{"formula": "wurtzite GaN", "sg": "P6₃mc, No. 186", "case": "tin substitutional on gallium neighboring a scandium substitutional on gallium (SnGa–ScGa), q = +1", "xc": "r2SCAN", "average net Bader charge of 2 gallium atoms at a distance of 3.6 Å from the defect centre [e]": 1.62, "QTAIM charge of a single Ga atom 4.0 Å away from the defect centre [e]": 1.61, "average net Bader charge of 2 gallium atoms at a distance of 4.2 Å from the defect centre [e]": 1.62, "QTAIM charge of a single N atom 4.5 Å away from the defect centre [e]": -1.62, "average net Bader charge of 2 gallium atoms at a distance of 4.6 Å from the defect centre [e]": 1.61}
{"formula": "TiSi (titanium silicide)", "sg": "Pnma, No. 62", "case": "Iᵢ diffusion, I on the Si site with that atom kicked out in the ground state, along the fastest diffusion direction, [100]", "xc": "PBEsol + harmonic transition-state theory on rescaled r²SCAN geometries and vibrations", "remark": "not checked against measurements; the lowest interstitial has a host atom off its site, which may take a high barrier to reach; in the undisturbed crystal it would dissolve less, bind to vacancies much more strongly and perhaps move faster; the small cell strains the interstitial, raising its energy; the small cell strains the saddle, raising its energy; one saddle of the network is mostly a move of host atoms, with an assumed prefactor; most of the impurity would be trapped at vacancies, so a measured diffusivity would be lower", "common logarithm of the diffusion constant in m² s⁻¹ at 100 °C": -34.5, "common logarithm of the diffusion constant in m² s⁻¹ at 400 °C": -22.0, "common logarithm of the diffusion constant in m² s⁻¹ at 800 °C": -16.3, "apparent activation energy of the diffusion coefficient at 400 °C [eV]": 2.07, "log₁₀ of the diffusivity prefactor in m²/s at 400 °C": -6.5}
{"formula": "gas-phase protolysis MnCp2 + CH3CH2OH → Mn(CH3CH2O)Cp + CpH", "xc": "transition-state theory with Eckart tunneling on ωB97M-V//ωB97X-D3(BJ)", "remark": "this method missed its lab check on rates; a ground state's spin is unsure", "log10 of the ratio of reaction rate to collision rate at 100 °C in the high-pressure limit": -9.7, "log10 of the ratio of reaction rate to collision rate at 200 °C in the high-pressure limit": -8.8, "log10 of the ratio of reaction rate to collision rate at 300 °C in the high-pressure limit": -8.2, "log10 of the ratio of reaction rate to collision rate at 400 °C in the high-pressure limit": -7.8}
{"formula": "amorphous In-Ga-Zn oxide (In:Ga:Zn = 2:1:2)", "case": "In atom (bonded to 5 O; 2.71 Å from the defect) at interstitial H (charge +1; as a hydroxyl; nearest metals In at 2.6 Å, In at 2.7 Å, Ga at 2.7 Å, In at 2.8 Å and In at 3.0 Å)", "xc": "LAK on r²SCAN geometries", "remark": "such values missed their lab check, which had only other elements; a learned potential made the glass; the sign means little, as η is near 1", "¹¹⁵In nuclear quadrupole coupling constant (C_Q) [MHz]": 161}